[r2SCAN] Sr9Pb3Ir8O36 (space group R3) (remark: with spin-orbit coupling): decomposition energy ΔEd (compound minus competing phases) = 69 meV/atom
[r²SCAN+U] CuZnVO4 (space group Imma), element: O: O vacancy formation energy E_vac at the surface = 1.63 eV
[r²SCAN+rVV10] PbBiScO6 (space group P42nm): rigidity modulus = 70 GPa, Young's modulus E = 184 GPa
[r2SCAN] TlAlS2 (space group I4/mcm): volume per atom = 23.9 Å³/atom
[the study of a defect (r²SCAN, against HSE06's band edges)] layered perovskite Ca3Ti2O7, Na atom occupying a Ca lattice site: formation energy of the dopant with the Fermi level at midgap = 0.27 eV
[r²SCAN+rVV10] Pb2InTe2I (space group Cmcm), orbitals: I In Pb Te: computed difference between the minimum direct gap and the fundamental band gap of the freestanding monolayer = 0.02 eV, monolayer ionization potential = 4.15 eV, work function difference ΔΦ between the two faces of a free-standing layer = 0.00 eV, computed Eg(monolayer) − Eg(bulk) = 0.73 eV, areal magnetization of an isolated monolayer = 0 μB per nm²
[r2SCAN] YVRu2 (space group P4/mmm): rigidity modulus = 60 GPa, Young's modulus E = 162 GPa
[r2SCAN] Ga3RhO6 (space group P21/m): rigidity modulus = 77 GPa, Young's modulus E = 202 GPa